Computed values

| Compound | Case | Functional | Remark | Result |
|---|---|---|---|---|
| the reaction Rh(cod)(Cp)* + H* → Rh(cod)* + CpH* on Rh(211) | cod: 1,5-cyclooctadiene | harmonic transition-state theory on r²SCAN+rVV10//rev-vdW-DF2 | the same calculation in rev-vdW-DF2 missed its lab check on barriers; an adsorbate's ring lies on the surface, and has nearly left its metal; the saddle is only one stage's, and another may be higher; a lower path, on which other bonds change too, may exist; DFT didn't follow the whole path; the slab's lower magnetic state isn't used | log10 of the site-normalized forward rate constant in s⁻¹ at unit coverages, 200 °C 1.5; log10 of the site-normalized forward rate constant in s⁻¹ at unit coverages, 300 °C 3.6; log10 of the site-normalized forward rate constant in s⁻¹ at unit coverages, 400 °C 5.0 |
| O transfer to the surface (MoO2Br2* → MoOBr2* + O*) on the Si-terminated (112) slab of tetragonal MoSi2 with a preadsorbed Mo layer of 19.4 atoms nm⁻² | supercell area of 1.24 nm² | harmonic transition-state theory on rev-vdW-DF2 | this method missed its lab check on clean surfaces' barriers; the surface itself rearranges; an adsorbed state may be short-lived; it may split as it lands; the barrier may be far too high, as the path may not begin at the reactant's lowest pose; may be too fast, as any rise to the separated fragments isn't counted | log₁₀ of the forward rate constant k_f (s⁻¹) at 200 °C 1.5; log₁₀ of the forward rate constant k_f (s⁻¹) at 300 °C 3.5; log₁₀ of the forward rate constant k_f (s⁻¹) at 400 °C 4.9 |
| reaction Al(N(CH3)2)2(acac)* → Al(N(CH3)2)2* + acac* on Al/Cu-terminated η2-CuAl(001) (axes b < c < a) | acac: acetylacetonate | harmonic transition-state theory on optB88-vdW//rev-vdW-DF2 | the same calculation in rev-vdW-DF2 missed its lab check on barriers; no saddle, and the path may rise further | log₁₀ of the forward rate constant k_f (s⁻¹) at 200 °C -1.3; log₁₀ of the forward rate constant k_f (s⁻¹) at 300 °C 1.3; log₁₀ of the forward rate constant k_f (s⁻¹) at 400 °C 3.2; 300 °C reverse rate constant per site at unit coverages, log10(k/s⁻¹) 2.6; log10 of the reaction probability per gas-surface collision at 300 °C 0.0 |
| reaction SiH3CH3* → SiH2CH3* + H* on Si-terminated MnP-type RhSi(011) (axes b < a < c) precovered with 10.1 F per nm² | supercell area of 1.58 nm² | harmonic transition-state theory on r²SCAN+rVV10//rev-vdW-DF2 | the same calculation in rev-vdW-DF2 missed its lab check on clean surfaces' barriers; the surface itself rearranges; the layer rearranges into a lower form than its reference; the layer has a lower arrangement that the search missed; counts from the reactant's rearranged layer; may include a further rebuilding of the surface; the barrier may be too low, as DFT didn't follow the whole path | log₁₀ of the forward rate constant k_f (s⁻¹) at 200 °C 12.2; log₁₀ of the forward rate constant k_f (s⁻¹) at 300 °C 12.2; log₁₀ of the forward rate constant k_f (s⁻¹) at 400 °C 12.2 |